VTi3C3N [R3m] by PET-OMAD-S (machine-learned potential) -> G_Hill 174.2 GPa, Hill-averaged Young's modulus 427.4 GPa, elastic stiffness c11 481.9 GPa, elastic stiffness c12 136.6 GPa, elastic stiffness c13 162.8 GPa, elastic stiffness c33 455.4 GPa
Y2Pd6B [R-3m], (0001) surface, 18.5 Å film by vdW-DF3-opt2 -> N(E) within ~0.2 eV of E_F 0.476 states/eV per atom
Tl3CoCl5 [I4/mcm] by r2SCAN+rVV10 -> largest local magnetic moment (spin contribution) 2.531 μ_B
Ta3Mo8 [C2/m], (110) surface, film thickness 8.3 Å by PET-MAD-S 1.6 (machine-learned potential) -> specific surface energy 3.29 J/m^2
Mo3Ni [Pm-3n] by OFR2 -> N(E) within ~0.4 eV of E_F 1.101 states/eV per atom
Cu3TaS3Te [R3m], substitutional zinc impurity at the copper site, substituted fraction x = 1/12 by DFT-PBEsol -> calculated widest band gap in the vicinity of the Fermi level 1.293 eV, calculated occupied-unoccupied gap 0.000 eV
CaY2HfAs4 [P2/m], substitutional bismuth impurity at the calcium site, substituted fraction x = 1/4 by DFT-HSE06 -> ΔE_sub 3.04 eV
Zn8S5SeTe2 [P3m1], neutral zinc vacancy (site 3 of 8), relative to the pure elements, supercell of 48 atoms by DFT-HSE06 (remark: doubtful: it includes the strain energy of another functional's geometry) -> ΔE_f 3.66 eV
Sc3RuPt2 [P-3m1], (10-10) surface, film thickness 11.8 Å by DFT-HSE06 -> calculated E_gap 0.00 eV
BaCuCrTe3 [P21/m] by optB88-vdW -> largest local magnetic moment (spin contribution) 3.385 μ_B
BaZn2Ge2O7 [Cmcm] by DFT-HSE06 -> calculated E_gap 4.62 eV
In6GaAs6Sb [Cm], Te substituting for As (site 2 of 6), 1 in 18 by PET-MAD-S 1.6 (machine-learned potential) -> ΔE_sub -0.26 eV
ordered MgS0.5Te0.5 [R3m], (11-20) surface, film thickness 12.8 Å by HISS+SOC -> calculated E_gap 3.19 eV
Zn3NiO4 [Cmmm] by vdW-DF-cx+U+SOC (remark: not the ground state) -> net magnetic moment μ 0.25 μB/atom
ordered SrMg0.25Zn0.75 [Pmm2] by DFT-HSE06 -> N(E) within ~0.4 eV of E_F 0.748 states/eV per atom
SrMg4 [I4/m], (110) surface, 10.2 Å film by HISS -> workfunction 3.70 eV
Ti2TaCu6 [P6/mmm] by EAM (force field) -> bulk modulus B_0 120 GPa
Pd4Au2Cu5 [C2/m], (100) surface, film thickness 12.8 Å by DFT (LDA) (remark: doubtful) -> N(E) within ~0.2 eV of E_F 0.381 states/eV per atom
SnPtS4 [P-3m1], neutral interstitial hydrogen, relative to the pure elements, supercell of 36 atoms by r2SCAN+D3(BJ) -> ΔE_f 0.91 eV
Cu2MoCl6 [R-3] by PET-OMat-S (machine-learned potential) (remark: doubtful: it includes the strain energy of another functional's geometry) -> formation energy from the elements -0.84 eV atom⁻¹
Pd5Al6 [C2/m], neutral palladium-on-aluminum antisite defect (13-fold site), 33 atoms per supercell by DFT-PBEsol -> N(E) within ~0.4 eV of E_F 0.349 states/eV per atom
Sr3Mg2Au4Ga2 [P-3m1] by optB88-vdW -> N(E) within ~0.4 eV of E_F 0.520 states/eV per atom
ZrNb2VN4 [Pmm2], substitutional antimony impurity at the niobium site (site 1 of 2), Sb doping level: 12.5% by DFT-r2SCAN -> N(E) within ~0.4 eV of E_F 0.348 states/eV per atom
Zr2SnWS6Se2 [Cm] by r2SCAN+rVV10 -> cell volume per atom 22.8 Å3/atom
La2CuSi2 [C2/m], (010) surface, film thickness 4.2 Å by HISS -> workfunction 2.48 eV
Hf2Zr2NbN5 [I4mm], (110) surface, 4.5 Å film by DFT-HSE06 -> N(E) within ~0.2 eV of E_F 0.368 states/eV per atom
pyrite-type GeN2 [Pa-3], Te substituting for Ge, 1 in 8 by r2SCAN0 -> calculated widest band gap in the vicinity of the Fermi level 2.587 eV, calculated occupied-unoccupied gap 2.587 eV
Hf3GaN [Cmcm], neutral nitrogen vacancy, 30 atoms per supercell by DFT-HSE06 -> N(E) within ~0.4 eV of E_F 0.427 states/eV per atom
MnCoNi6 [C2/m], neutral nickel vacancy (next to 1 Co, 3 Mn and 8 Ni), relative to the pure elements, supercell of 32 atoms by DFT-PBEsol -> ΔE_f 1.82 eV
CaPdPtAu4 [I-4m2] by DFT (LDA) -> N(E) within ~0.4 eV of E_F 0.429 states/eV per atom
ordered Sn0.25Ge0.75O2 [C2], substitutional indium impurity at the germanium site (site 2 of 2), substituted fraction x = 1/6 by r2SCAN0 -> total spin magnetic moment of the cell 1 μ_B
Ga2TeSe4 [I4/m] by MS-B86bl -> cell volume per atom 28.5 Å3/atom